compound, system, method, remark, "log10 of the reactive sticking coefficient at 300 °C, neglecting site blocking by the layer"
RuO4* → RuO3* + O* on Ru(0001) precovered with 5.9 O/nm², slab area 1.02 × 10⁻¹⁴ cm² per cell, harmonic transition-state theory on RPBE//rev-vdW-DF2, "no saddle was found on the path; may be too fast, as any rise to the separated fragments isn't counted", 0.0
the reaction HCOOH* → HCO* + OH* on Mo(110) precovered with 10.7 F per nm², 1.12 nm² cell, harmonic transition-state theory on optB88-vdW//rev-vdW-DF2, "the same calculation in rev-vdW-DF2 missed its lab check on clean surfaces' barriers; the layer has a lower arrangement that the search missed; the barrier may be too high, as the path starts above the reactants' lowest state; the layer rearranges into a higher form than its reference, and a lower one may exist; any barrier to entering the layer is left out", 0.0